According to PBEsol ΔSCF on r2SCAN+rVV10 geometries, a surface O atom (bonded to H and Si, and to Hf of the adsorbate; donating an H bond to O; 2.7 Å below the adsorbate-free surface's top heavy atom; one of 2 alike) beside intact adsorbed HfBr4 on amorphous SiO2 surface with OSiMe3 and OH densities of 2.1 and 2.1 nm⁻², respectively (coverage 0.69 per nm²) (remark: its lab check passed, but had no case like this; one small patch, and a learned potential made the glass; the surface is metastable, as it has a lower form) has a core-level O 1s binding energy (from the vacuum level of the adsorbate-free surface, calibrated to one measured line) of 538.03 eV and a core-level O 1s binding-energy shift (relative to the substrate's own line) of 0.48 eV.
At the PBEsol ΔSCF on r2SCAN+rVV10 geometries level, a surface O atom (bonded to 2 H and Al; donating an H bond to O; 0.3 Å below the adsorbate-free surface's top heavy atom) beside reacted SiMe3Cl (split into C3H9Si (on O) and Cl (on Al)) on hydroxylated α-Al2O3(0001) surface with 5.1 terminal and 5.1 bridging OH groups per nm² (coverage 0.73 per nm²) (remark: its lab check passed, but had no case like this; other products may be lower) shows a core-level O 1s binding energy (from the vacuum level of the adsorbate-free surface, calibrated to one measured line) of 539.27 eV and a core-level O 1s binding-energy shift (relative to the substrate's own line) of 2.76 eV.